## uncovered (110) face of molybdenum, surface Mo atom (bonded to 10 Mo, and to N of the adsorbate; 0.2 Å above the adsorbate-free surface's top heavy atom; one of 4 alike) beside the adsorbed product of the step Ta(NMe2)5 → Ta(NMe2)4* + NMe2*, coverage 0.89 × 10¹⁴ cm⁻²
r2SCAN on r2SCAN+rVV10 geometries results
remark: the product may have lower forms
net Bader charge of the molybdenum atom in the ground state: 0.13 e
final-state Bader charge of Mo, including the core-hole charge: -0.33 e
spread of initial-state Mo 3d5/2 binding-energy shifts over like sites (maximum minus minimum): 0.10 eV